Calculated properties

Calculations on the Bi solute atom at the (111) surface of Cu (copper) (space group Fm-3m) (unreconstructed (332) vicinal face, close-packed B ledges with triangular microfacets, 11.7 Å terraces, Bi(ad) in an hcp hollow on the terrace, one per 7.6 Å of ledge) with PBEsol (remark: converged only to about 0.04 eV) yield a change in work function (Φ − Φ_clean) of -0.18 eV.